crystal & space group & system & method & remark & result \\
\hline
alpha-V$_{2}$Mg$_{2}$O$_{7}$ & - & holes in the valence band & r2SCAN + spin-orbit coupling & The holes are so heavy that they may hop rather than move in bands, which the calculation assumes & Seebeck coefficient S at T = 600 K and doping concentration 1e+18 cm⁻³ 778 μV/K; Seebeck coefficient S at T = 600 K and doping concentration 1e+19 cm⁻³ 580 μV/K; Seebeck coefficient S at T = 600 K and doping concentration 1e+20 cm⁻³ 382 μV/K; Seebeck coefficient S at T = 600 K and doping concentration 1e+21 cm⁻³ 185 μV/K \\
FeMnSbO$_{6}$ & P4$_{2}$nm & at 300 K & r2SCAN+U & - & frequency below which phonons contribute 50% of κ$_{L}$ 91 cm⁻¹; frequency below which phonons contribute 90% of κ$_{L}$ 214 cm⁻¹ \\
Al$_{2}$InP$_{3}$ & Cc & - & r2SCAN & - & maximum longitudinal piezoelectric modulus e 0.03 C/m²; maximum longitudinal piezoelectric strain coefficient 0.3 pC/N; maximum shear piezoelectric charge constant 0.6 pC/N; magnitude of d$_{h}$ 0.0 pC/N; effective g$_{33}$ along the optimum direction 3.2 mV m/N; maximum k_t² 0.0 % \\
CoZnO$_{3}$ & C2/c & at 300 K & r2SCAN+U & - & lattice contribution to the thermal conductivity along a within one grain of size 100 nm 3.4 W/m-K; lattice thermal conductivity κ$_{L}$ of an individual 100 nm crystallite along the b axis 5.5 W/m-K; intragrain lattice thermal conductivity along c for a grain size of 100 nm 7.2 W/m-K \\